aqueous cleavage of the Ti-O bond of Ti(OH)3-OSi(OH)3 (a cluster model of a silicate of Ti) by water, hydrolysis in pure water, 3 additional explicit water molecules; B3LYP-D4/C-PCM (remark: this method missed its lab check; the metal has fewer neighbors than in many solids, so may react far more easily than its film; the metal may hold too few waters; ωB97M-V's barriers on metals are below measured ones; forms with a further bridge, which can be much lower, were left out); ΔG at 25 °C from the lower to the upper of the two points defining the ωB97M-V barrier: 32.0 kJ mol⁻¹
perovskite CaTiO3, (001) film clamped to the lattice of SrVO3, space group P21/m, pseudocubic axes a ≤ b; DFT-LDA (remark: not checked against measurements); lattice parameter along the a axis: 3.776 angstrom; lattice parameter b: 3.776 angstrom; length of lattice vector c: 3.765 angstrom; V/f.u.: 53.67 Å³; average cation–anion–cation bond angle between linked octahedra: 153.1 degrees; largest absolute difference between a cell angle and 90°: 1.2 degrees
tetragonal HfO$_2$:Al,Nb (P42/nmc, 6.25% Al and 6.25% Nb relative to all cations), σ = 0, single SQS configuration, Hf$_{28}$Al$_2$Nb$_2$O$_{64}$; r²SCAN (remark: the same calculation in r2SCAN+rVV10 missed its lab check; the tetragonal cell is distorted, and is tetragonal only on average); total energy difference with respect to the polar Pca2_1 polymorph: 18.9 meV per formula unit
Cl-loss channel forming RuClBr⁻ in DEA to gaseous RuCl2Br; r2SCAN-D4//ωB97X-D3(BJ) (remark: not checked against measurements); E$_{th}$ (thermochemical, 0 K): 0.35 eV
Ni/Si-terminated NiSi(111) slab with Pt substituted for one of its top-layer Si atoms, lattice parameters b < a < c, Pt moves off the lattice site on relaxation; rev-vdW-DF2 (remark: this method missed its lab check on pure metals; a host atom moved far off its site; metastable, as a structure with a displaced host atom lies lower); Pt-for-Si substitution energy vs. solid platinum and silicon: 0.69 eV; segregation energy relative to the equivalent site 4.9 Å below the surface (negative if this site is favored): -0.70 eV
gaseous GeCl3(NiPr2), name: trichloro(diisopropylamino)germane; ωB97M-V without VV10//ωB97X-D3(BJ) (remark: not checked against measurements); α$_{iso}$ (static, electronic): 22.4 Å³
SiO$_2$/GaN (polar faces), Ga atom (bonded to 1 H at 1.74 Å and 4 N at 1.97 to 2.08 Å; bonded to the added H; 1.2 Å into the GaN from the interface at the N face (000-1) of GaN) at interstitial H (charge -1; 2.0 Å into the GaN from the interface at the N face (000-1) of GaN) in a stack; r2SCAN ΔSCF on HSE06 geometries (remark: atoms' shifts narrowly missed their lab check; one small model of the interface); ΔBE(Ga 2p) vs. the interior average of defect-free GaN: -0.44 eV
clean rutile TiO$_2$(110), surface O atom (bonded to 3 Ti; 2.5 Å below the surface's top heavy atom; one of 6 alike); r2SCAN on r2SCAN+rVV10 geometries; Bader effective charge of oxygen in the ground state: -1.18 e; QTAIM charge of O in the presence of the core hole, including the hole's charge: -0.77 e